Simulation summary

compound & space group & theory & result \\
\hline
CuIr2Gd2 & Immm & r2SCAN meta-GGA & copper 3d occupation number per atom 9.7; barycentre of the filled part of the Cu 3d band referenced to the Fermi energy -2.87 eV \\
PtCs2I4Br2 & I4/mmm & HSE06 hybrid DFT & calculated E_g^dir 1.19 eV; calculated band gap with SOC 1.01 eV; calculated smallest same-k valence-to-conduction gap with SOC 1.24 eV \\